Crystal  Symmetry  Case  Method  Remark  Result
BeCd3SeTe3  Amm2  -  PBEsol  -  directionally averaged hole effective mass (harmonic mean) 0.195 m0; Voigt–Reuss–Hill shear modulus 17.91 GPa; Young's modulus (Voigt–Reuss–Hill average) 47.73 GPa; ν_H 0.332; polycrystalline longitudinal sound velocity 3.538 km s⁻¹
Rb2ScSbSe4  P2/m  -  DD-r2SCANH  -  calculated energy gap 2.05 eV
Fe5Ga2Pb  I4/mmm  -  r2SCAN  -  DOS within ~0.2 eV of E_F 0.621 states/eV per atom; spin polarization P close to the Fermi level -51.36 %; maximum site-projected spin moment 2.834 Bohr magnetons
TiVMoN3  P3m1  -  MACE-MPA-0 (machine-learned potential)  -  compression modulus 256 GPa
Pd4CuAgSn2  P4/nmm  at 4 GPa  WC  -  DOS within ~0.4 eV of E_F 0.391 states/eV per atom
Mo2RhCu5  Amm2  on the lattice of Mo2RhCo5  PBEsol  -  DOS within ~0.2 eV of E_F 0.683 states/eV per atom
Cd3Zn2Te4Se  Cm  -  HSE06  -  cell volume per atom 31.3 A^3/atom
Bi3SbS3  P2_1/m  +1% biaxial strain in the (100) plane  r2SCAN  -  directionally averaged hole effective mass (harmonic mean) 0.327 m0; E_strained − E_unstrained 1.112 meV per atom; avg. in-plane stress (+ = tension) 0.574 GPa
C8H12S4  P-1  at 4.5 GPa  mBEEF  -  average electron effective mass 1.59 m0
Sr6SbP5  P31m  -  PET-OMat-S (machine-learned potential)  without LO-TO splitting  highest optical phonon frequency at Γ 332 cm^-1
L12 Pd3Au  -  -  PBEsol  -  cell volume per atom 15.1 A^3/atom
Cd3BeS2Te2  Pm  -  HSE06  -  calculated minimum direct band gap 1.277 eV